With HSE, we obtain for InTlYRbI<sub>6</sub> [R3, #146] a volume of 50 Å3/atom.